DFT results

Y2Pt3CuGa4 (space group P-4m2, no. 115), neutral Cu antisite on the Pt site (5-fold site), 30-atom supercell, referenced to the pure elements by MACE-MPA-0 (machine-learned potential) → formation enthalpy 1.40 eV
Mg3BN3 (space group P63/m), (0001) surface, 8.9 Å film by r2SCAN → conduction band minimum below the vacuum level 2.58 eV
LuAgSn, (10-10) film, ~8 Å thick, outermost Ag replaced by Li by PBEsol → work function φ 3.72 eV
MgHfPtPd (space group F-43m, no. 216), neutral Pt antisite on the Mg site, 32-atom supercell, referenced to the pure elements by r2SCAN → formation enthalpy 0.17 eV
HfZr2N (space group Cmc21, no. 36) by PBEsol → enthalpy of formation -1.02 eV per atom
ScTi2Al4 (space group I4/mmm, no. 139), W dopant on a Ti site, substitution level 1/8 by PBEsol → N(E) within ~0.4 eV of EF 0.793 states/eV per atom
L10 VIr (space group P4/mmm, no. 123), Pt dopant on a vanadium site, substitution level 1/16 by r2SCAN → lattice parameter a 2.736 Å, lattice parameter c 3.666 Å, avg. dopant–NN distance (12 neighbors) 2.693 Å, relative variation of the volume per atom 0.559 %
TiTe2 (space group P63mc, no. 186), neutral H interstitial, supercell of 24 atoms by HSE06+D3(BJ) → N(E) within ~0.4 eV of EF 0.256 states/eV per atom
La2RuFeSi4 (space group Amm2, no. 38) by PBEsol → mean atomic volume 18.1 Å³ per atom
Cs3PSe2S (space group Cm, no. 8) by SCAN+rVV10 (remark: doubtful: it includes the strain energy of another functional's geometry) → mixing energy relative to Cs3PS3 and Cs3PSe3 in the R3m structure 4.558 meV per atom
Sc3NiC4 (space group Immm, no. 71) by r2SCAN → N(E) within ~0.2 eV of EF 0.229 states/eV per atom
CaRu4Ge6 (space group I-42m, no. 121), (001) surface, 9.1-Å-thick slab by r2SCAN (remark: doubtful: it includes the strain energy of another functional's geometry) → surface energy per unit area 1.64 J/m2
CsK2AsO4 (space group I-42m, no. 121) by SevenNet-l3i5 (machine-learned potential) (remark: without LO-TO splitting) → top zone-centre optical mode 745 cm^-1
IrPt3 (space group P4/nmm, no. 129), (100) surface, 8.2-Å-thick slab by r2SCAN → work function φ 5.31 eV
Y2ZnAl3 (space group Fmmm, no. 69), neutral vacancy on the Y sublattice (next to 8 Al, 2 Y and 4 Zn), supercell of 36 atoms by AM05 → N(E) within ~0.4 eV of EF 0.507 states/eV per atom
ordered Cd0.6Zn0.4S0.2Se0.8 (space group Cm, no. 8), neutral vacancy on the Zn sublattice (site 1 of 2), supercell of 30 atoms by LDA (remark: doubtful: the moment doesn't fit the electron count, so bands are partly filled on this k-mesh) → net μ_spin per cell 0.552 Bohr magnetons, largest on-site spin moment 0.070 Bohr magnetons
CaAgZn4 (space group F-43m, no. 216), neutral Ca antisite on the Ag site, 24-atom supercell, referenced to the pure elements by LDA (remark: doubtful: it includes the strain energy of another functional's geometry) → formation enthalpy -0.77 eV
CaFe2BiO6 (space group R3) by PBEsol (remark: doubtful) → arithmetic mean of the Voigt and Reuss shear moduli 66.18 GPa, polycrystalline Young's modulus (Hill) 172.5 GPa, elastic stiffness coefficient c11 265.4 GPa, elastic stiffness coefficient c12 133.6 GPa, elastic stiffness coefficient c13 88.91 GPa, elastic stiffness coefficient c33 193.6 GPa
La3Y5S8 (space group R-3m, no. 166), Se dopant on a S site (next to 2 La and 4 Y), substitution level 1/16 by LDA → N(E) within ~0.4 eV of EF 0.453 states/eV per atom
Sr2In2Al (space group C2/m, no. 12), neutral native Sr interstitial, supercell of 30 atoms by r2SCAN → N(E) within ~0.4 eV of EF 0.368 states/eV per atom
Ba2Sc2O5 (space group Ima2, no. 46), neutral vacancy on the O sublattice (6-fold site), supercell of 36 atoms by HSE06 → theoretical widest DOS gap near the Fermi level EF 2.239 eV, theoretical electronic gap between occupied and empty levels 0.474 eV, net μ_spin per cell 2 Bohr magnetons, largest on-site spin moment 0.033 Bohr magnetons
Sr2OPo (space group P4/nmm, no. 129), (100) surface, 9.6-Å-thick slab by PBEsol → theoretical band-gap energy 1.36 eV
stannite Cu2HgGeTe4 (space group I-42m, no. 121), (100) surface, 15.3-Å-thick slab by r2SCAN+rVV10 → conduction band minimum below the vacuum level 4.75 eV
ordered In0.2Ga0.2Al0.6Sb (space group Imm2, no. 44), neutral native Sb interstitial, 50-atom supercell, referenced to the pure elements by r2SCAN → formation enthalpy 3.66 eV
InGaZnO4 (space group R3m), Se substituting for Ga, 1 in 4 by PET-OMat-S (machine-learned potential) → substitutional energy 5.24 eV
ZrPd5Ag2 (space group I4/mmm, no. 139), neutral Pd antisite on the Ag site, 32-atom supercell, referenced to the pure elements by r2SCAN → formation enthalpy -0.14 eV
HgCoC4N4Se4 (space group I-4, no. 82), B dopant on a C site, with 12.5% boron by Hartree-Fock → net μ_spin per cell 7 Bohr magnetons, largest on-site spin moment 3.540 Bohr magnetons
In2Al3P4Sb (space group R3m), (11-20) surface, 6.1 Å film by LDA → theoretical band-gap energy 0.23 eV
HfPd5Si (space group Cmmm, no. 65) by HSE12 → theoretical band-gap energy 0.00 eV
Al5P3As2 (space group Cm) by PET-OMat-S (machine-learned potential) → bulk modulus 76 GPa
Hf2TiGa2 (space group P4/mbm, no. 127), Li dopant on a Ga site, substitution level 1/12 by PBEsol → substitutional energy 2.68 eV
ordered InP0.5As0.5 (space group P-6m2, no. 187), (11-20) surface, 3.9-Å-thick slab by r2SCAN → work function φ 5.60 eV